DFT results

According to r2SCAN, Ta2Ni21B6 [Fm-3m] has a modulus of rigidity of 101 GPa and a Young's modulus E of 267 GPa.
According to r2SCAN, PdMgSi [Pnma] has a modulus of rigidity of 43 GPa and a Young's modulus E of 114 GPa.
According to r2SCAN, ReW [Amm2] has a modulus of rigidity of 140 GPa and a Young's modulus E of 371 GPa.
According to r2SCAN+rVV10, IrP$_{2}$O$_{6}$ [C2/c] has a modulus of rigidity of 29 GPa and a Young's modulus E of 74 GPa.
At the r2SCAN+rVV10 level, Cd$_{2}$SrAs$_{2}$ [P$\bar{3}$m1] shows a modulus of rigidity of 33 GPa and a Young's modulus E of 82 GPa.
At the r2SCAN level, Ti$_{3}$C$_{2}$Sb [P$\bar{3}$m1] shows a modulus of rigidity of 63 GPa and a Young's modulus E of 167 GPa.
According to r2SCAN, Al$_{10}$Mg$_{3}$Gd$_{12}$Si$_{6}$O$_{48}$ [R$\bar{3}$] has a modulus of rigidity of 90 GPa and a Young's modulus E of 228 GPa.
At the r2SCAN+rVV10 level, Al$_{5}$AgS$_{8}$ [Pmma] shows a modulus of rigidity of 42 GPa and a Young's modulus E of 109 GPa.
At the r2SCAN+rVV10 level, GaNbGe [Fdd2] shows a modulus of rigidity of 105 GPa and a Young's modulus E of 256 GPa.
According to r2SCAN, Ti$_{4}$Sc$_{5}$N$_{7}$ [R$\bar{3}$m] has a modulus of rigidity of 131 GPa and a Young's modulus E of 324 GPa.
At the PBEsol level, Fe3C-type Pd$_{3}$Si shows a modulus of rigidity of 51 GPa and a Young's modulus E of 139 GPa.
At the r2SCAN level, Zn$_{3}$Pt [Cm] shows a modulus of rigidity of 57 GPa and a Young's modulus E of 151 GPa.
At the r2SCAN level, Mg$_{3}$CaSi$_{4}$O$_{12}$ [P2/c] shows a modulus of rigidity of 66 GPa and a Young's modulus E of 165 GPa.
According to r2SCAN, orthorhombic Pt$_{3}$Si has a modulus of rigidity of 49 GPa and a Young's modulus E of 136 GPa.
At the r2SCAN level, Pt$_{3}$IrSi$_{2}$ [Pmn2$_{1}$] shows a modulus of rigidity of 94 GPa and a Young's modulus E of 250 GPa.
At the r2SCAN level, ULu$_{2}$O$_{6}$ [P$\bar{3}$m1] shows a modulus of rigidity of 81 GPa and a Young's modulus E of 213 GPa.